Calculated properties

r²SCAN gives a (3 3 2)-oriented surface of Ga1 Pt1 Zr4 (P4/mcc) a surface energy σ of 1.82 J/m2. r²SCAN+rVV10 predicts that a (3 1 1)-oriented surface of C1 F2 N2 Sr2 (Cmce) has a surface energy σ of 0.67 J/m2. r²SCAN gives the (103) surface of Zr5Hg3 (P4/mmm) a surface energy σ of 1.54 J/m2. r²SCAN predicts that a (11-20)-oriented surface of Co1 Ga1 Zr1 (P-62m) has a surface energy σ of 2.09 J/m2.